Formula; Space group; Case; Theory; Result
alpha-Al2O3; R-3c; vacancy of Al, charge -1, spin 1, about C1 symmetry, nucleus: Al with 6 O at 1.83 to 1.99 Å, 1.93 Å from the atom with the most spin; HSE; "e²qQ/h of ²⁷Al 3.06 MHz; electric field gradient asymmetry parameter 0.58; Voronoi atomic spin population ρ -0.006 electrons; s-projected spin magnetization within the atom's PAW sphere -0.003 electrons; net p-electron spin within the atom's projector augmented-wave sphere -0.004 electrons; d-projected spin magnetization within the atom's PAW sphere -0.001 electrons"
wurtzite AlN; P63mc; N vacancy (V_N), charge -2, spin 1/2, about Cs symmetry, nucleus: Al with 3 N at 2.02 to 2.04 Å, with the most spin; DD-PBE0 on HSE06 geometries; "e²qQ/h of ²⁷Al 2.68 MHz; Voronoi atomic spin population ρ 0.222 electrons"